polar orthorhombic (Pca21) ZrO2 with uncompensated vacancies on 1.56% of the O sites, (001) film at 0% biaxial strain, Zr32O63 cell, uniform polarization reversal with the polar and spacer layers swapping roles by HSE06 on r2SCAN+rVV10 geometries (remark: not checked against measurements) -> polarization switching barrier 41.3 meV per formula unit
the gas-phase ligand exchange Ti(CH3)Cl3 + Zn(C2H5)2 → Ti(C2H5)Cl3 + Zn(C2H5)(CH3) by ωB97M-V//ωB97X-D3(BJ) (remark: not checked against measurements; a lower saddle may exist) -> enthalpy barrier at 298 K with respect to the free reactants on the singlet potential energy surface 20.6 kJ mol⁻¹
SiF₃-OAl(OH)₃⁻ Si-O bond cleaved by OH⁻ in water (cluster model of Al silicate), 3 further explicit waters, etchant at 1 mol/L, an alternative to the lowest path found, associative path by LC-ωPBE-D3(BJ)/SMD//B3LYP-D4 (remark: this method missed its lab check; continuum solvation is poor at so high a charge; the metal has fewer neighbors than in many solids, so may react far more easily than its film; the metal may hold too few waters; forms with a further bridge, which can be much lower, were left out) -> maximum Gibbs energy rise from the reactants or any minimum to a later transition state at 25 °C 70.5 kJ mol⁻¹
dried a-SiO₂ with strained, exposed Si atoms and 1.4 free OH groups per nm², Co atom (bonded to 7 C, and to Si of the surface) of intact adsorbed CoCp(CO)2, coverage 0.69 per nm² by r2SCAN ΔSCF on r2SCAN+rVV10 geometries (remark: its lab check passed, but had no case like this; one small patch, and a learned potential made the glass; the surface is metastable, as it has a lower form; its calibration, in a metal, may not carry over; at best metastable, as a reacted form is lower; less sure for a transition metal in a compound) -> Co 2p3/2 BE (vs. E_vac of the adsorbate-free surface, one-point calibration to experiment) 787.62 eV
reaction Al(CH₃)₂Cl* → Al(CH₃)₂* + Cl* on Al-terminated RuAl(100) precovered with 2.5 acac per nm², 1.61 nm² cell, acac: acetylacetonate by harmonic transition-state theory on r2SCAN+rVV10//rev-vdW-DF2 (remark: the same calculation in rev-vdW-DF2 missed its lab check on clean surfaces' barriers; the saddle has no imaginary mode on a rigid slab; any barrier to entering the layer is left out; may be too fast, as any rise to the separated fragments isn't counted) -> decadic logarithm of the reactive sticking coefficient at 300 °C in the absence of blocking by the layer 0.0
amorphous indium zinc oxide with an atomic In:Zn ratio of 1:5, O atom (bonded to 4 Zn; 3.60 Å from the defect) at interstitial H (charge +1; as a hydroxyl; nearest metals Zn at 2.3 Å, Zn at 2.4 Å, Zn at 2.5 Å, Zn at 2.5 Å and Zn at 2.8 Å) by LAK on r2SCAN geometries (remark: such values missed their lab check; a learned potential made the glass) -> ¹⁷O QCC (C_Q) -1.30 MHz
Ge(111), with one H on each top Ge atom, etch step (*Ge)GeH(OH)2 + HF(g) + H2O(g) → *GeH + GeHF(OH)2(g) + H2O(g) (HF breaking the last Ge-Ge back bond, with H2O as the proton's relay), 1.25 nm² cell by r2SCAN+rVV10 -> length of the newly formed Ge–H bond in the product 1.54 angstrom
DEA fragmentation e⁻ + Nb(tBu)Cl₄ → tBu⁻ + NbCl₄ in the gas phase by ωB97M-V//ωB97X-D3(BJ) (remark: not checked against measurements) -> thermochemical threshold at 0 K 1.25 eV